Simulation summary

Within r2SCAN+rVV10, a C atom (in C3H3N2; bonded to 2 N, and to 2 Mo of the surface) of reacted imidazole (split into C3H3N2 (on Mo) and H (on Mo)) on (110) surface of molybdenum with a 2×1 superstructure of oxygen in threefold hollows at half-monolayer coverage (θ = 0.89 nm⁻²) (remark: other products may be lower) is found to have a smallest bond length d(C–N) of 1.35 angstrom, a max. C-N bond distance of 1.36 angstrom, a shortest C–Mo_surf bond distance of 2.13 angstrom, a maximum C–Mo bond distance to the substrate of 2.51 angstrom and a height h above the top non-H atom of the adsorbate-free slab of 0.7 angstrom. Within r2SCAN+rVV10, a C atom (bonded to 2 N, and to Si of the surface) of intact adsorbed 1,3-dimethylimidazol-2-ylidene on amorphous SiO2 with 4.1 OH per nm² (coverage 0.69 per nm²) (remark: one small patch, and a learned potential made the glass; the surface is metastable, as it has a lower form; at best metastable, as a reacted form is lower) is found to have a smallest bond length d(C–N) of 1.34 angstrom, a max. C-N bond distance of 1.35 angstrom, a C–Si bond length to the surface of 1.95 angstrom and a height h above the top non-H atom of the adsorbate-free slab of 0.5 angstrom.